BeZnCd2S4 (P-42m, No. 111) by HSE (remark: doubtful: it includes the strain energy of another functional's geometry) => ΔH_mix relative to BeCd3S4 (P-43m) and BeZn3S4 (P-43m) 14.23 meV atom⁻¹